Computed values

Crystal	Space group	Method	Atomic volume [Å³ per atom]
I2 O1 Pt2	I4_1/amd	DFT (PBE)	24.6
P1 V3	Pm-3n	DFT (PBE)	12.3